Simulation summary

At the EAM (force field) level, Mo$_2$W (space group Fmmm) (ε$_{biax}$ = +2% in the (100) plane) shows a strain energy E$_s$ of 20.13 meV atom⁻¹ and a mean in-plane stress σ$_∥$ (positive = tensile) of 9.972 GPa.
At the SevenNet-0 (machine-learned potential) level, Si3CGe2 (space group P3m1) (-1.5% biaxial strain in the (0001) plane) shows a strain energy E$_s$ of 3.050 meV atom⁻¹ and a mean in-plane stress σ$_∥$ (positive = tensile) of -1.860 GPa.
According to MACE-MPA-0 (machine-learned potential), In$_2$ScYN$_4$ (space group Cm) (+1.5% shear deformation between [001] and [010]) has a strain energy E$_s$ of 0.875 meV atom⁻¹ and a τ of 1.430 GPa.
According to vdW-DF-C09, Y2Sc3N5 (space group R-3m) (-4.5% biaxial strain in the (0001) plane) has a strain energy E$_s$ of 73.17 meV atom⁻¹ and a mean in-plane stress σ$_∥$ (positive = tensile) of -22.39 GPa.
According to DFT (PBEsol), disodium hydrogen phosphate (Na$_2$HPO$_4$) (space group P2$_1$) (under uniaxial strain of +1% in the [010] direction) has a strain energy E$_s$ of 0.175 meV atom⁻¹ and an axial stress under uniaxial loading (tensile positive) of 0.596 GPa.
At the PET-OMAD-S+D3(BJ) (machine-learned potential) level, TaInK$_4$Cl$_{12}$ (space group R$\bar{3}$m) (ε$_{biax}$ = +1.5% in the (0001) plane) shows a strain energy E$_s$ of 1.203 meV atom⁻¹ and a mean in-plane stress σ$_∥$ (positive = tensile) of 0.471 GPa.
At the PET-OMAD-S (machine-learned potential) level, Ta5Pt3Si8 (space group Pm) (+2.25% biaxial strain in the (001) plane, other dimensions held) shows a strain energy E$_s$ of 15.81 meV atom⁻¹ and a mean in-plane stress σ$_∥$ (positive = tensile) of 6.929 GPa.
At the PET-MAD-S 1.6 (machine-learned potential) level, Al$_3$P$_2$As (space group P3m1) (biaxially strained by +2.25% in the (10$\bar{1}$0) plane, cell otherwise fixed) shows a strain energy E$_s$ of 12.14 meV atom⁻¹ and a mean in-plane stress σ$_∥$ (positive = tensile) of 3.837 GPa.
According to GFN1-xTB (tight binding), AlGa$_3$P$_4$ (space group Cm) (ε$_{biax}$ = +2% in the (010) plane) has a strain energy E$_s$ of 7.679 meV atom⁻¹ and a mean in-plane stress σ$_∥$ (positive = tensile) of 2.710 GPa.
According to DFT (PBEsol), AlIn$_2$ScO$_6$ (space group R3) (ε$_{biax}$ = +1.2% in the (0001) plane) has a strain energy E$_s$ of 3.631 meV atom⁻¹ and a mean in-plane stress σ$_∥$ (positive = tensile) of 4.414 GPa.
At the DFT (r2SCAN) level, Bi$_3$LaO$_8$ (space group Cm) (ε$_{biax}$ = +1.5% in the (100) plane) shows a strain energy E$_s$ of 3.997 meV atom⁻¹ and a mean in-plane stress σ$_∥$ (positive = tensile) of 2.992 GPa.
At the rigid-ion Morse (force field) level, cassiterite (tin dioxide) (ε$_{biax}$ = -1.6% in the (001) plane) shows a strain energy E$_s$ of 7.986 meV atom⁻¹ and a mean in-plane stress σ$_∥$ (positive = tensile) of -6.849 GPa.
According to DFT (r2SCAN), Co$_2$GeSi (space group P2$_1$) (+1.5% [100] uniaxial strain, lateral dimensions fixed) has a strain energy E$_s$ of 2.480 meV atom⁻¹ and an axial stress under uniaxial loading (tensile positive) of 4.696 GPa.
According to PBE+D3, InBP2 (space group R3m) (+1% biaxial strain in the (0001) plane) has a strain energy E$_s$ of 1.466 meV atom⁻¹ and a mean in-plane stress σ$_∥$ (positive = tensile) of 1.381 GPa.
At the DFT (PBEsol) level, Al$_5$Ni (space group C2/m) (ε$_{biax}$ = +1.5% in the (001) plane) (remark: doubtful) shows a strain energy E$_s$ of 3.550 meV atom⁻¹.
According to SevenNet-l3i5+D3(BJ) (machine-learned potential), sodium bismuth titanate (NaBiTi$_2$O$_6$) (space group P4mm) (ε$_{biax}$ = +0.5% in the (001) plane) has a strain energy E$_s$ of 0.218 meV atom⁻¹ and a mean in-plane stress σ$_∥$ (positive = tensile) of 0.589 GPa.
At the PET-OMat-S (machine-learned potential) level, Mo2GaC MAX phase (space group P63/mmc) (-3.6% biaxial strain in the (11-20) plane) shows a strain energy E$_s$ of 35.67 meV atom⁻¹ and a mean in-plane stress σ$_∥$ (positive = tensile) of -11.75 GPa.
At the DFT (r2SCAN) level, MoW$_3$O$_{12}$ (space group I4mm) (under uniaxial strain of -1.6% in the [110] direction) shows a strain energy E$_s$ of 2.654 meV atom⁻¹ and an axial stress under uniaxial loading (tensile positive) of -3.636 GPa.
According to GFN1-xTB (tight binding), Ga$_3$InN$_4$ (space group Cm) (ε$_{biax}$ = -3% in the (100) plane) has a strain energy E$_s$ of 15.24 meV atom⁻¹ and a mean in-plane stress σ$_∥$ (positive = tensile) of -6.088 GPa.
According to MACE-MPA-0 (machine-learned potential), Zn$_2$SiGeN$_4$ (space group Pc) (biaxially strained by +2% in the (001) plane, cell otherwise fixed) has a strain energy E$_s$ of 11.48 meV atom⁻¹ and a mean in-plane stress σ$_∥$ (positive = tensile) of 7.877 GPa.
At the PET-OMat-S (machine-learned potential) level, potassium chromite (KCrO$_2$) (space group C2/m) (ε$_{biax}$ = +1% in the (100) plane) shows a strain energy E$_s$ of 1.563 meV atom⁻¹ and a mean in-plane stress σ$_∥$ (positive = tensile) of 1.958 GPa.
According to DFT (PBEsol), KLaTiO4 (space group P4/nmm) (-0.8% biaxial strain in the (001) plane) has a strain energy E$_s$ of 1.051 meV atom⁻¹ and a mean in-plane stress σ$_∥$ (positive = tensile) of -1.379 GPa.
According to SevenNet-0 (machine-learned potential), AlGaInN$_3$ (space group Cm) (under uniaxial strain of +1% in the [100] direction) has a strain energy E$_s$ of 0.821 meV atom⁻¹ and an axial stress under uniaxial loading (tensile positive) of 2.072 GPa.
According to PET-OMat-S+D3(BJ) (machine-learned potential), ZrHf$_3$O$_8$ (space group P$\bar{4}$2m) (-3% [001] uniaxial strain, lateral dimensions fixed) has a strain energy E$_s$ of 10.08 meV atom⁻¹ and an axial stress under uniaxial loading (tensile positive) of -10.28 GPa.